DFT results

Q: What does HISS give for a silicon dangling bond back-bonded to three N atoms with an F atom added, near the interface of Si3N4 on the polar faces of Al0.25Ga0.75N (5.1 Å deep in a-Si3N4 on N-face Al0.25Ga0.75N (000-1), interface 2) (remark: one site in one model; the site was built around H, so may be tight; a lower structure may be missing; not checked against measurements)?
A: The F binding energy at fixed charge state q = 0 (free-atom reference, positive = bound) is 6.68 eV, the E_b vs. free F atom (E_F = E_V of Al0.25Ga0.75N, positive when bound) is 4.47 eV, the F binding energy relative to the gas-phase atom (positive when bound, E_F midway between the VBM and CBM of Al0.25Ga0.75N) is 6.68 eV and the F binding energy relative to the gas-phase atom (positive when bound, electron chemical potential at the Al0.25Ga0.75N CBM) is 5.84 eV.

Q: What does HISS give for an O vacancy with added F near the interface of orthorhombic HfO2(100) on amorphous SiO2 (0.7 Å into the orthorhombic HfO2 from interface 1) (remark: one site in one model; a lower state of another sort isn't counted; not checked against measurements)?
A: The binding energy (positive if bound) relative to a free F atom (Fermi level at the VBM of orthorhombic HfO2) is 2.09 eV and the binding energy (positive if bound) relative to a free F atom (Fermi level at mid-gap of orthorhombic HfO2) is 5.54 eV.

Task: estimate the HSE06 result for an N dangling bond (backed by three Ga) with added F near the interface of Si3N4 on the polar faces of GaN (1.0 Å into the GaN from interface 2, the N face, (000-1), of GaN against Si3N4) (remark: one site in one model; the site was built around H, so may be tight; a lower structure may be missing; the passivant doesn't stay bonded at the defect; the defect moves or rebonds away from this site; its depth differs with its charge; not checked against measurements).
Answer: F binding energy at fixed charge state q = -1 (free-atom reference, positive = bound) 2.40 eV, F binding energy relative to the gas-phase atom (positive when bound, E_F midway between the VBM and CBM of GaN) 2.40 eV and F binding energy relative to the gas-phase atom (positive when bound, electron chemical potential at the GaN CBM) 3.74 eV

Task: estimate the r2SCAN result for a Si dangling bond (backed by three O) with added F near the interface of SiO2 on Si(001) under 1.5% biaxial tension (3.6 Å from interface 2 on the amorphous SiO2 side) (remark: one site in one model; the site was built around H, so may be tight; a lower structure may be missing; not checked against measurements).
Answer: F binding energy at fixed charge state q = 0 (free-atom reference, positive = bound) 7.04 eV, fluorine binding energy referenced to the free atom for a Fermi level at the silicon valence band edge (positive when bound) 7.04 eV, F detachment energy to a free atom (electron chemical potential at Si midgap, positive if bound) 7.04 eV and binding energy relative to an isolated F atom with the Fermi level at the Si conduction band minimum (positive = bound) 7.04 eV

Task: estimate the r2SCAN result for Sn_In with added F near the a-HfO2/a-In2O3 interface (0.3 Å from interface 1 on the amorphous In2O3 side) (remark: one site in one model; its depth differs with its charge; not checked against measurements).
Answer: dissociation energy for release of a free F atom, E_F at midgap of a-In2O3 2.85 eV and binding energy of F relative to a free F atom (positive if bound), Fermi level at the CBM of amorphous In2O3 3.41 eV

Task: estimate the r2SCAN result for N_O with added F near the a-Al2O3/a-InGaZnO4 interface (2.5 Å from interface 1 on the amorphous InGaZnO4 side) (remark: one site in one model; a nearby site is lower; a lower state of another sort isn't counted; includes a wider rearrangement of the stack; not checked against measurements).
Answer: F binding energy at fixed charge state q = +2 (free-atom reference, positive = bound) 3.65 eV

Task: estimate the HSE06 result for an As dangling bond (backed by two Ga) with added F near the interface of Al2O3 on As-terminated GaAs(001) (0.7 Å into the GaAs from interface 1, the upper As-terminated (001) face of GaAs against Al2O3) (remark: one site in one model; the site was built around H, so may be tight; a lower structure may be missing; the passivant doesn't stay bonded at the defect; the defect moves or rebonds away from this site; not checked against measurements).
Answer: F binding energy at fixed charge state q = 0 (free-atom reference, positive = bound) 5.84 eV, E_b vs. free F atom (E_F = E_V of GaAs, positive when bound) 4.79 eV, F binding energy relative to the gas-phase atom (positive when bound, E_F midway between the VBM and CBM of GaAs) 5.41 eV and F binding energy relative to the gas-phase atom (positive when bound, electron chemical potential at the GaAs CBM) 5.26 eV

Task: estimate the HSE06 result for a near-interface V_O–F complex for SiO2 on polar-face 4H-SiC (3.1 Å from interface 1 on the amorphous SiO2 side, Si-face (0001) 4H-SiC/SiO2 interface) (remark: one site in one model; not checked against measurements).
Answer: F binding energy at fixed charge state q = +1 (free-atom reference, positive = bound) 6.83 eV, F binding energy at fixed charge state q = 0 (free-atom reference, positive = bound) 4.31 eV, energy gained on binding a free F atom with the Fermi level at the top of the 4H-SiC valence band 5.67 eV, BE w.r.t. free F atom (positive = bound, midgap E_F in 4H-SiC) 5.37 eV and E_bind(F) (isolated-atom reference, exothermic positive, E_F = E_CBM of 4H-SiC) 4.46 eV